Calculated properties

Sc3Pd2Al2Ga2 (space group Pm)
functional: DFT (r2SCAN)
remark: doubtful: the cell and its end members may not have kept one structure
mixing enthalpy with respect to P-6 Sc3Pd2Ga4 and P-6 Sc3Pd2Al4: -32.98 meV per atom